monoclinic HfO2 (No. 14), defect pair of a substitutional In impurity at the Hf site and a substitutional C impurity at the O site by DFT-r2SCAN (remark: the host may rearrange around C_O–In_Hf(+5)) => metastable (5+/4+) CTL above the VBM 2.12 eV
m-ZrO2, defect pair of a substitutional Ca impurity at the Zr site and a substitutional Ca impurity at the Zr site by DFT-HSE06 => metastable (3-/4-) CTL above the VBM 1.47 eV, metastable (3-/4-) CTL below the CBM 3.74 eV